Sc2SiGeSe6 (space group R3), -3% biaxial strain in the (0001) plane
functional: PBE0
calculated lowest direct band-gap energy E$_{dir}$: 2.725 eV

W$_{2}$SeS$_{2}$Te (space group Cm), +1% uniaxial strain along [001], other dimensions held
functional: vdW-DF-cx
calculated lowest direct band-gap energy E$_{dir}$: 0.638 eV